First-principles data

According to r2SCAN, C solute at the Σ9 (221)[1-10] STGB in fcc Ir (at interstitial sites, 4.51 atoms nm⁻² of solute) has a shortest C-Ir contact of 2.04 Å, a Bader charge of the C solute of -0.53 e and an extra boundary-normal displacement of the grains compared with the clean boundary (positive = expansion) of 0.17 Å.